Calculated properties

When GaCaLiN2 (space group P21/c, no. 14) is calculated with r2SCAN+rVV10, the atomic volume is 11.6 Å3/atom.